{"formula": "triclinic Sr3LaScN4", "sg": "P-1", "xc": "r2SCAN meta-GGA", "crystallographic density Dx [g/cc]": 4.77, "ΔE vs. competing phases [meV atom⁻¹]": 44, "cohesive energy [eV/atom]": 4.77}
{"formula": "monoclinic Cu2Ge3O8", "sg": "C2/m", "xc": "r²SCAN+U", "compression modulus [GPa]": 166}
{"formula": "tetragonal CaCrSb", "sg": "P4/nmm", "xc": "r²SCANh", "theoretical minimum direct band gap [eV]": 0.74, "crystallographic density Dx [g/cc]": 4.73, "ΔE vs. competing phases [meV atom⁻¹]": -46}
{"formula": "monoclinic CuCdAlS3", "sg": "Cm", "xc": "r2SCAN meta-GGA", "formation enthalpy [eV/atom]": -0.89}
{"formula": "monoclinic SrB6O10", "sg": "P2_1", "xc": "HSE06 hybrid DFT", "net magnetization [μ_B/atom]": 0.00}
{"formula": "rhombohedral Sr7LaTi2V6O24", "sg": "R-3m", "case": "double counting: following, bands: r2scan, kelvin: 600", "xc": "r²SCAN+DMFT at 600 K", "magnetic-ion share of the DMFT DOS at the gap edge where that share is smaller (0 if gapless or if a wide band sets the gap) [%]": 0.00}
{"formula": "hexagonal U2VIr3", "sg": "P6_3/mmc", "xc": "r2SCAN meta-GGA", "remark": "the magnetic order is undecided", "maximum local magnetic moment [Bohr magnetons]": 1.80, "magnetisation μ0M [T]": 0.48, "magnitude of the spin polarisation P at the Fermi energy [%]": 38, "E(lowest non-FM order) − E(FM) [meV per magnetic atom]": 1.7}
{"formula": "triclinic CaC2As2", "sg": "P-1", "xc": "r²SCAN+rVV10", "atomic volume [Å3/atom]": 17.8}